{"compound": "wurtzite AlN", "space_group": "P63mc", "system": "Si on Al's site next to a vacancy of N, net spin 0 μB at charge 0 and 1 μB at charge -1", "method": "r2SCAN", "remark": "this method missed its lab check", "(1−/0) charge transition level above the VBM [eV]": 4.10, "(1−/0) charge transition level below the CBM [eV]": 0.81}
{"compound": "single layer of NbOI2-type NbOBr2", "system": "relaxed from an initially polar configuration at a biaxial strain of -1%", "method": "r2SCAN", "remark": "not checked against measurements", "calculated band gap Eg [eV]": 1.1}
{"compound": "TiSi", "space_group": "Pnma", "system": "Br interstitial migration, in its stable configuration Br displaces Si and occupies its site, at the highest-energy transition state for 3D diffusion, Br coordinated by 6 Ti and 4 Si, host Si off its regular sites", "method": "r2SCAN", "shortest Br-Ti interatomic distance [Å]": 2.44, "shortest Br-Si interatomic distance [Å]": 2.75, "distance from Br to the nearest ideal Si lattice site (vacant) [Å]": 0.53}
{"compound": "cubic Y2O3", "space_group": "Ia-3", "system": "Si on Y's site next to Zr on Y's site, charge 0, on the Y site with 6 O at 2.25 to 2.33 Å", "method": "r2SCAN", "net atomic charge from Bader analysis for one O atom 2.0 Å from the center of the defect [e]": -1.39, "q_Bader(O) averaged over 2 atoms 2.1 Å from the defect center [e]": -1.59, "net atomic charge from Bader analysis for one O atom 2.2 Å from the center of the defect [e]": -1.38, "net atomic charge from Bader analysis for one O atom 2.6 Å from the center of the defect [e]": -1.59, "net atomic charge from Bader analysis for one O atom 3.0 Å from the center of the defect [e]": -1.42, "net atomic charge from Bader analysis for one Y atom 3.1 Å from the center of the defect [e]": 2.22}
{"compound": "wz-AlN:Sr,Si with 4.17% Sr and 4.17% Si as percentages of all cation sites", "system": "zero stress, single Al44Sr2Si2N48 SQS, lowest-energy unconstrained switching path found, 48 f.u. reversed", "method": "r2SCAN", "remark": "not checked against measurements", "polarisation switching barrier [meV per formula unit]": 86.0}
{"compound": "W", "space_group": "Im-3m", "system": "ordered alloy with Ti substituting for 1 of 16 W atoms, charge-neutral W15Ti cell with Pm-3m symmetry, uniaxial tensile loading along [100], all other stress components relaxed to zero", "method": "r2SCAN", "energy relative to the unstrained structure at 15% tensile strain [meV atom⁻¹]": 304.8, "energy relative to the unstrained structure at 16.4% tensile strain [meV atom⁻¹]": 345.5, "energy relative to the unstrained structure at 17.5% tensile strain [meV atom⁻¹]": 379.9, "energy relative to the unstrained structure at 18.8% tensile strain [meV atom⁻¹]": 416.6, "energy relative to the unstrained structure at 20% tensile strain [meV atom⁻¹]": 452.2}
{"compound": "In-Ga-O in the amorphous phase (In:Ga at. ratio 1:1)", "system": "In atom (neighbours O at 2.04, 2.12, 2.22 and 2.24 Å; H at 1.81 Å; nearest metal In at 3.24 Å; 1.81 Å from the defect) at interstitial H (charge -1; as H on metal; nearest metals In at 1.8 Å, In at 2.2 Å, In at 2.5 Å, Ga at 3.0 Å and Ga at 3.2 Å)", "method": "r2SCAN", "remark": "such values missed their lab check, which had only other elements; a learned potential made the glass; usually not the lowest form at this charge", "¹¹⁵In nuclear quadrupole coupling constant (C_Q) [MHz]": -240, "asymmetry ηQ of the quadrupole coupling tensor": 0.41}
{"compound": "short-circuited WSi2(110)/wurtzite Al0.86B0.14N(0001)/WSi2(110) capacitor", "system": "8 cation planes thick, ordered alloy with zigzag chains of the rarer cation, tetragonal WSi2 strained to fit the film, single domain", "method": "TASK on r2SCAN+rVV10 geometries", "remark": "not checked against measurements; an interface reacted", "E⊥ in the film (normal to the film plane, negative if opposing P) [MV/cm]": -3.3}
{"compound": "wurtzite AlN co-doped with 25% Mg and 25% Hf on the cation sublattice, with the dopants filling adjacent basal planes one after another", "system": "lowest unconstrained ferroelectric switching pathway identified for 48 f.u., Al24Mg12Hf12N48 supercell, zero external stress", "method": "HSE06 on r2SCAN+rVV10 geometries", "calculated band gap Eg (at the transition state) [eV]": 3.5}
{"compound": "aqueous [Ce(C4H5O6)(H2O)6]²⁺", "system": "square antiprismatic, doublet, ligand bound by 1 alcohol OH and 1 carboxyl O, protonated at alcohol O, carboxyl O and coordinated alcohol O; ligand, in any protonation state: L-tartrate", "method": "ωB97M-V/SMD//B3LYP-D4 with no outer waters", "HOMO level [eV]": -9.096, "LUMO eigenvalue (state may have diffuse character) [eV]": 0.243, "implicit-solvent free energy of solvation [kJ mol⁻¹]": -1091.2, "molecular dipole moment referenced to the center of mass [D]": 26.98}
{"compound": "Nb in fcc Cu at the Σ = 11 symmetric tilt boundary, GB plane (113), rotation axis [1-10]", "system": "one solute per 0.85 nm² of boundary area", "method": "RPBE", "remark": "only its sign in r2SCAN was checked against measurements", "Rice-Wang strengthening energy per solute atom (positive = strengthening, negative = embrittling), solute in its most stable site on either fracture surface [eV]": -0.04}
{"compound": "(101) face of α-cristobalite SiO2 hydroxylated with 4.9 single Si–OH per square nanometre", "system": "one impact of a neutral 50 eV Ar atom, incident along the normal, aimed at a point 0.1 Å from the highest Si atom, on a line that passes 0.87 Å from O at the top and 1.68 Å from H 0.1 Å above the top, slab at 0 K, depths below the host's highest atom, negative above it", "method": "r2SCAN molecular dynamics", "remark": "one trajectory, not a mean", "depth of the projectile at t = 27.4 fs [Å]": 0.18, "depth of the projectile at t = 37 fs [Å]": 0.44, "depth of the projectile at t = 65.1 fs [Å]": 0.04, "depth of the projectile at t = 91.9 fs [Å]": -0.52, "depth of the projectile at t = 133.4 fs [Å]": -1.55, "depth of the projectile at t = 161 fs [Å]": -2.30}